First-principles data

Task: estimate the r2SCAN+rVV10 result for Ba3 Ge1 O1 (R-3c).
Answer: density 5.47 g/cm³, energy above competing phases -30 meV/atom and cohesive energy 4.28 eV/atom

Task: estimate the HSE result for Nb1 O4 Sn1 (Cm).
Answer: calculated band gap 1.90 eV

Task: estimate the r2SCAN+rVV10 result for Sr3BeO4 (R-3c).
Answer: density 4.85 g/cm³, energy above competing phases 3 meV/atom and cohesive energy 5.68 eV/atom

Q: What does r2SCAN+U give for La2 O4 Pb1 (R-3m)?
A: The calculated band gap is 2.31 eV.

Task: estimate the r²SCAN result for the (1 0 0) surface of ordered Ba0.5Sr1.5TiGeO6 (P4/mmm).
Answer: surface energy 1.18 J/m2

Task: estimate the r²SCAN result for Sc17RuMo3O36 (P1).
Answer: largest atomic moment 2.24 μB and magnetisation 0.09 T

Q: What does r²SCAN give for Ba3 O13 Tb6 (P21/m) (NSP calculation) (remark: 4f levels left out)?
A: The calculated band gap is 3.39 eV.

Task: estimate the r²SCAN result for As3 Bi1 O6 (P212121).
Answer: density 5.37 g/cm³, energy above competing phases 48 meV/atom and cohesive energy 4.05 eV/atom

Task: estimate the r²SCAN result for the (1 0 2) surface of Al1 Ca2 Cu1 O3 S1 (P4/nmm).
Answer: ionization energy 3.17 eV

Task: estimate the r²SCAN result for the (10-13) surface of C1 S1 W1 (P63mc) (remark: may be polar).
Answer: surface energy 1.86 J/m2

Task: estimate the r²SCAN result for Hf2Ru5Ga2 (P-3m1).
Answer: density 12.24 g/cm³, energy above competing phases 97 meV/atom, cohesive energy 6.03 eV/atom and states at Fermi level 0.57 per eV per atom

Q: What does r²SCAN give for a neutral nitrogen-site vacancy in Be7 C2 N2 (P-4m2)?
A: The change of the net moment by a vacancy is 0.00 μB.

Q: What does r2SCAN+rVV10 give for the (0 1 0) surface of Bi1 Li4 O12 Sb1 Ta2 (Pc) (remark: a learned potential puts a cut that couldn't be used 0.31 J/m² lower)?
A: The semilocal ionisation energy is 7.99 eV and the semilocal electron affinity is 6.18 eV.

Task: estimate the r²SCAN result for C4 Ti3 W1 (P63/mmc).
Answer: bulk modulus 296 GPa

Task: estimate the r²SCAN result for the (0 0 1) surface of O7 Ta2 Ti1 (P-1).
Answer: ionization energy 6.76 eV

Task: estimate the a fit to the RPA's screening (on r2SCAN's bands) result for Sc2BrF5 (P4/mmm).
Answer: inverse range of the screening 1.26 Å⁻¹

Task: estimate the r²SCAN result for NaLi4Mg4Zn5BeAl5Te20 (P1).
Answer: shear modulus 16 GPa and Young's modulus 43 GPa

Task: estimate the HSE result for YAgCdF6 (P-6).
Answer: calculated least direct gap 4.49 eV and calculated band gap with spin-orbit coupling 4.15 eV

Task: estimate the r²SCAN result for Ge7 Ni18 Si2 (R3m).
Answer: volume 11.6 Å³/atom

Task: estimate the r²SCAN result for Fe2Pt3Al (P2/m).
Answer: shear modulus 84 GPa and Young's modulus 222 GPa

Q: What does r2SCAN+U give for 2H-SrNiO3?
A: The density is 5.44 g/cm³.

Task: estimate the r²SCAN result for the (1 1 -1) surface of α-Bi2Ti4O11 (remark: perhaps lowered by a distortion).
Answer: surface energy 0.67 J/m2

Q: What does r²SCAN give for Ca3N2 (C2/m)?
A: The bulk modulus is 75 GPa.

Q: What does r²SCAN give for the (10-10) surface of La3CuSiTe7 (P63)?
A: The ionization energy is 5.05 eV.